First-principles data

Compound & Space group & Case & Functional & PL band width W(300 K) for hole capture by the -1 state [eV] \\
\hline
Ti$_{2}$SnO$_{6}$ & P$\bar{3}$1m & N-for-O substitution & r²SCAN with HSE06 band edges & 0.64 \\